Calculated properties

## transition state of the gas-phase reaction Mo((CH3)3CN)2(N(CH3)2)2 + SiH3OH → Mo((CH3)3CN)2(N(CH3)2)(OSiH3) + HN(CH3)2, singlet path; second reactant: a molecular model of a lone silanol, in its smallest model; surface modeled: silica
ωB97X-D3(BJ) results
length of the breaking Mo–N bond: 2.11 Å
Mayer bond index of the breaking Mo···N bond: 0.70
length of the breaking H–O bond: 1.16 Å
Mayer bond index of the breaking H···O bond: 0.56
bond-forming Mo···O distance: 2.55 Å
forming-bond Mo-O Mayer BO: 0.36

## gas-phase protolysis MoHCp(CO)3 + N2H4 → Mo(NH2NH)Cp(CO)3 + H2
ωB97X-D3(BJ) results
length of the newly formed Mo–N bond in the first product: 2.12 Å
first-product Mayer bond order for the newly created Mo–N bond: 0.84
net atomic charge of Mo in the first product by Hirshfeld partitioning: 0.39 e
H–H bond distance (new bond, second product): 0.76 Å
second-product Mayer bond order for the new H-H bond: 1.00

## the gas-phase protolysis MoO2F2 + HN(CH3)2 → MoO2(N(CH3)2)F + HF
ωB97X-D3(BJ) results
length of the newly formed Mo–N bond in the first product: 1.90 Å
first-product Mayer bond order for the newly created Mo–N bond: 1.02
net atomic charge of Mo in the first product by Hirshfeld partitioning: 0.97 e
H-F distance (new bond, second product): 0.93 Å
MBO of the newly formed H–F bond in product 2: 0.97

## gas-phase reaction MoH2Cp2 + Si(NH2)(OSiH3)3 → MoH(NH2)Cp2 + SiH(OSiH3)3, second reactant: a molecular model of an amino group on oxide; surface modeled: silicon oxynitride
ωB97X-D3(BJ) results
length of the newly formed Mo–N bond in the first product: 2.08 Å
first-product Mayer bond order for the newly created Mo–N bond: 0.96
net atomic charge of Mo in the first product by Hirshfeld partitioning: 0.47 e
Si-H distance (new bond, second product): 1.47 Å
MBO of the newly formed Si–H bond in product 2: 0.97
Si Hirshfeld charge (reaction site, product 2): 0.56 e